First-principles data

According to r2SCAN meta-GGA, the (121) facet of calcium manganese oxide (CaMnO3) (Pnma) has an ionisation energy of 6.4 eV.